DFT results

orthorhombic AlCo2Sc2 (space group Immm, #71); TASK; N(E) within ~0.2 eV of EF 0.726 states/eV per atom
monoclinic CoZr2Si2 (space group C2/m, #12), -3% axial strain along [100] at fixed cross-section; r2SCAN+SOC; N(E) within ~0.2 eV of EF 0.632 states/eV per atom
orthorhombic Al4PtCuIr2 (space group C222, #21); LDA; N(E) within ~0.2 eV of EF 0.305 states/eV per atom
tetragonal SnZnTi2 (space group P4/mmm, #123), same cell size and shape as Ti2ZnAl; HSE06; N(E) within ~0.2 eV of EF 0.560 states/eV per atom; average band velocity magnitude at EF 4.168 10⁵ m/s